Computed values

| compound | space group | theory | result | observed |
|---|---|---|---|---|
| LiTlNpF6 | No. 163 | r²SCAN+U | Tl 6s orbital occupancy per atom 1.9; mean energy of the filled thallium 6s states measured from the valence band edge -2.42 eV; Tl 6p orbital occupancy per atom 0.3; mean energy of the filled thallium 6p states measured from the valence band edge -3.99 eV; Np 6d orbital occupancy per atom 1.2; mean energy of the filled neptunium 6d states measured from the valence band edge -4.47 eV | - |
| Rb2TiTeO6 | No. 146 | r²SCAN | ΔH_f -2.1 eV per atom | - |
| CaPd4Si4 | No. 137 | r²SCAN | EFG V_zz (Ca) -0.31 ×10²¹ V/m²; η of the EFG at Ca 0.00; magnitude of the Ca quadrupole coupling constant 0.309 MHz; highest nuclear quadrupole resonance frequency of calcium 0.066 MHz; EFG V_zz (Pd) 1.13 ×10²¹ V/m²; η of the EFG at Pd 0.54 | - |
| 1T-molybdenum(IV) sulfide | - | r²SCAN+rVV10 | Im ε_inter at ħω = 3 eV 6.3; Im ε_inter at ħω = 5 eV 12 | - |
| MgS | R3m | r²SCAN | B_0 60 GPa | MgS (Fm-3m): bulk modulus = 78.9 GPa |
| LiCuCoF6 | P42nm | HSE06 | calculated lowest direct bandgap 2.92 eV | - |
| RhTiRuSe4 | No. 8 | r²SCAN | B_0 102 GPa | - |
| CmCuZnP2 | No. 156 | r²SCAN | reflectance (λ = 450 nm) 44 %; reflectance (λ = 550 nm) 41 %; reflectance (λ = 633 nm) 44 %; reflectance (λ = 650 nm) 44 % | - |